Calculated properties

gaseous Rh(EtCp), name: (ethylcyclopentadienyl)rhodium
functional: binary-encounter-Bethe (BEB) theory on G0W0 levels//ωB97X-D3(BJ)
remark: not checked against measurements
electron-impact ionisation rate coefficient for Maxwellian electrons at kT = 2 eV: 2.3e-15 m³/s
electron-impact ionisation rate coefficient for Maxwellian electrons at kT = 3 eV: 1.2e-14 m³/s
electron-impact ionisation rate coefficient for Maxwellian electrons at kT = 5 eV: 5.4e-14 m³/s
electron-impact ionisation rate coefficient for Maxwellian electrons at kT = 10 eV: 2.2e-13 m³/s

gaseous AlF2Br, name: bromodifluoroaluminium
functional: binary-encounter-Bethe (BEB) theory on G0W0 levels//ωB97X-D3(BJ)
remark: not checked against measurements
electron-impact ionisation rate coefficient for Maxwellian electrons at kT = 2 eV: 1e-16 m³/s
electron-impact ionisation rate coefficient for Maxwellian electrons at kT = 3 eV: 1.1e-15 m³/s
electron-impact ionisation rate coefficient for Maxwellian electrons at kT = 5 eV: 8.7e-15 m³/s
electron-impact ionisation rate coefficient for Maxwellian electrons at kT = 10 eV: 5.1e-14 m³/s